{"formula": "monoclinic HfO2", "case": "fluorine–scandium complex (F_O–Sc_Hf), charge +1, spin 1/2, on the O site with 3 Hf at a mean 2.08 Å, about C1 symmetry, nucleus: Sc with 6 O at 2.09 to 2.21 Å and 1 F at 2.19 Å, part of the defect, 2.16 Å from the atom with the most spin", "xc": "hybrid DFT (HSE06)", "net spin on the atom (in its Voronoi cell) [electrons]": -0.006, "net s spin on the atom (in its PAW sphere) [electrons]": -0.001, "net p spin on the atom (in its PAW sphere) [electrons]": -0.002, "net d spin on the atom (in its PAW sphere) [electrons]": -0.007}
{"formula": "ordered Hf0.5Zr0.5O2", "sg": "Pc", "case": "fluorine–lanthanum complex (F_O–La_Zr), polar orthorhombic phase, Hf and Zr in alternate (001) planes, charge +1, spin 1/2, on the O site with 2 Hf and 1 Zr at a mean 2.11 Å, about C1 symmetry, nucleus: Hf with 7 O at 2.02 to 2.27 Å, 4.02 Å from the atom with the most spin", "xc": "hybrid DFT (HSE06)", "remark": "a lower, rearranged state exists", "net spin on the atom (in its Voronoi cell) [electrons]": 0.008, "net p spin on the atom (in its PAW sphere) [electrons]": 0.003, "net d spin on the atom (in its PAW sphere) [electrons]": 0.004}